{"compound": "Se1 Sr4 Te3", "space_group": "Cmmm, orthorhombic", "method": "HSE06 hybrid DFT", "theoretical minimum vertical band gap [eV]": 2.516}
{"compound": "Ca1 Nb2 O6", "space_group": "C2/m, monoclinic", "system": "cell parameters taken from CaV2O6", "method": "HSE06 hybrid DFT", "theoretical minimum vertical band gap [eV]": 5.565}
{"compound": "Ag2HgGeSe4", "space_group": "I-42m", "method": "TASK", "theoretical minimum vertical band gap [eV]": 0.372}
{"compound": "thortveitite (Sc2Si2O7)", "space_group": "C2/m", "system": "+1% uniaxial strain along [001]", "method": "B1WC", "theoretical minimum vertical band gap [eV]": 6.288}
{"compound": "Cu1 Mg1 P1", "space_group": "P6_3mc, hexagonal", "method": "TPSS", "theoretical minimum vertical band gap [eV]": 0.579}
{"compound": "half-Heusler TiCoSb", "space_group": "F-43m", "system": "-0.75% biaxial strain in the (001) plane", "method": "GW (G₀W₀@PBE)", "theoretical minimum vertical band gap [eV]": 2.115}
{"compound": "Ag1 Ba2 O4 Sc1", "space_group": "P4/mmm, tetragonal", "method": "r²SCAN+D3(BJ)-ATM", "theoretical minimum vertical band gap [eV]": 2.472}
{"compound": "CaSnO3", "space_group": "R-3", "method": "HSE06 hybrid DFT", "theoretical minimum vertical band gap [eV]": 5.098}
{"compound": "ScAlO3", "space_group": "P21/m", "system": "+3% biaxial strain in the (100) plane, other dimensions held", "method": "r2SCAN meta-GGA", "theoretical minimum vertical band gap [eV]": 5.406}
{"compound": "Br1 Cs2 I1 O8", "space_group": "I-4m2, tetragonal", "method": "r²SCAN+D3(BJ)-ATM", "theoretical minimum vertical band gap [eV]": 3.336}
{"compound": "As1 O4 Sb1", "space_group": "I4_1md, tetragonal", "method": "BLYP+U", "theoretical minimum vertical band gap [eV]": 1.772}
{"compound": "Rb2SeBr4", "space_group": "I4/mmm", "system": "+2% biaxial strain in the (110) plane", "method": "evGW0@r²SCAN", "theoretical minimum vertical band gap [eV]": 4.582}
{"compound": "S1 Se1 Sr2", "space_group": "P4/mmm, tetragonal", "method": "r2SCAN meta-GGA", "theoretical minimum vertical band gap [eV]": 2.759}
{"compound": "Hg1 Mg1 Te2", "space_group": "P-4m2, tetragonal", "system": "cell parameters taken from CdHgTe2", "method": "TASK", "theoretical minimum vertical band gap [eV]": 1.556}
{"compound": "Cs2ZrBr5I", "space_group": "I4mm", "method": "HLE17", "theoretical minimum vertical band gap [eV]": 2.458}
{"compound": "Ge1 Mg1 Rb2 Te4", "space_group": "I-42m, tetragonal", "method": "HSE06 hybrid DFT", "theoretical minimum vertical band gap [eV]": 1.745}
{"compound": "Ag2 Mg1 O2 Se2 Sr2", "space_group": "I4/mmm, tetragonal", "method": "HSE06 hybrid DFT", "theoretical minimum vertical band gap [eV]": 1.934}
{"compound": "Al1 N5 Sc2 Y2", "space_group": "R3m, rhombohedral", "system": "uniaxial strain ∥ [1-100]: +2%", "method": "evGW0@r²SCAN", "theoretical minimum vertical band gap [eV]": 1.791}
{"compound": "O2 Rb1 Rh1", "space_group": "R-3m, rhombohedral", "method": "HSE06 hybrid DFT", "theoretical minimum vertical band gap [eV]": 3.641}
{"compound": "Ge1 Li2 Pb1 S3 Se1", "space_group": "Cm, monoclinic", "system": "(010) in-plane biaxial strain of -1%", "method": "TASK", "theoretical minimum vertical band gap [eV]": 3.184}
{"compound": "MgAl2Se4", "space_group": "I422", "method": "DFT (PBEsol)", "theoretical minimum vertical band gap [eV]": 0.723}
{"compound": "La3H3I2ClBr3", "space_group": "Cm", "method": "r²SCAN+D3(BJ)", "theoretical minimum vertical band gap [eV]": 3.940}
{"compound": "LiTiNO", "space_group": "P-6m2", "system": "on the lattice of LiZrNO", "method": "TASK", "theoretical minimum vertical band gap [eV]": 1.032}
{"compound": "Ag1 N1 O3", "space_group": "R3c, rhombohedral", "method": "HSE06 hybrid DFT", "theoretical minimum vertical band gap [eV]": 3.237}
{"compound": "At2 Cl2 Cs2 Pb1", "space_group": "I4/mmm, tetragonal", "system": "uniaxial strain ∥ [110]: +1%", "method": "r2SCAN meta-GGA", "theoretical minimum vertical band gap [eV]": 2.659}
{"compound": "As1 Ba1 O6 Sb1", "space_group": "P312, trigonal", "method": "rev-vdW-DF2", "theoretical minimum vertical band gap [eV]": 3.363}
{"compound": "Ga1 Sb3 Se4 Te2", "space_group": "R3m, rhombohedral", "method": "HSE06 hybrid DFT", "remark": "doubtful", "theoretical minimum vertical band gap [eV]": 0.662}
{"compound": "Cr1 Cu2 S4", "space_group": "I-42m, tetragonal", "system": "under 2 GPa", "method": "rev-vdW-DF2+U", "theoretical minimum vertical band gap [eV]": 0.808}
{"compound": "Al1 As3 B1 Ga1", "space_group": "P3m1, trigonal", "system": "+3% biaxial strain in (0001), no Poisson relaxation", "method": "DFT (PBEsol)", "remark": "doubtful: the gap is so narrow that the bands may be crossed or inverted", "theoretical minimum vertical band gap [eV]": 0.089}
{"compound": "Mg2SCl2", "space_group": "P-3m1", "method": "PBEsol+D3(BJ)", "theoretical minimum vertical band gap [eV]": 4.214}
{"compound": "ottemannite Sn2S3", "space_group": "Pnma", "system": "-1% biaxial strain in the (001) plane", "method": "DD-RSH-CAM+SOC", "theoretical minimum vertical band gap [eV]": 1.454}
{"compound": "Sr2ScSbO6", "space_group": "I4/m", "system": "+1.6% biaxial strain in the (110) plane, other dimensions held", "method": "HSE06 hybrid DFT", "theoretical minimum vertical band gap [eV]": 5.369}